Simulation summary

According to GGA-PBEsol, TiAu4 (100) in I4/m (9.7 Å film) has an E_vac − E_F of 5.12 eV.
At the r²SCAN level, a substitutional strontium impurity at the barium site in Ba2Ag3GaAl4 in C222 (1 in 6) shows a density of states within about 0.4 eV of the Fermi energy of 0.505 states/eV per atom.
At the GGA-PBEsol level, Ni3PdAu2Zn2 in Fmmm shows a magnetic moment of 0.11 Bohr magnetons per atom.
According to HSE12s, MgScGa (10-10) in P6_3/mmc (16.4 Å film) has an E_vac − E_F of 3.88 eV.
According to HISS, V7Ir in Im-3m has a density of states within about 0.4 eV of the Fermi energy of 0.878 states/eV per atom.
At the GGA-PBEsol level, Sr2MgSb2 (100) in Cmc2_1 (4.7 Å film) shows a theoretical E_g (direct) of 0.603 eV.
According to GGA-PBEsol, HfCo6Ga5 in Cmmm has a magnetic moment of 0.11 Bohr magnetons per atom.
According to r²SCAN, Ag2SbTe2Se in Cmc21 has a theoretical band gap of 0.00 eV.
According to DFT-LDA, Hf substituting for Nb in Ba3SrNb2O9 in P-3m1 (1 in 4) has a total spin magnetic moment of the cell of 0.999 μ_B and a maximum atom-resolved spin moment of 0.252 μ_B.
At the TM level, a neutral platinum-site vacancy in CaPtP in P-3m1 (54-atom cell) (remark: doubtful) shows a density of states within about 0.4 eV of the Fermi energy of 0.498 states/eV per atom.
At the r²SCAN level, a neutral oxygen-site vacancy in CrOF3 (chromium oxide trifluoride) in P4_1 (40-atom cell, from the pure elements) shows a defect formation enthalpy ΔH_f of 0.94 eV.
According to PBEsol+D3(BJ), Li2TeCl6 in P-31m has a CBM effective mass of 1.26 mₑ.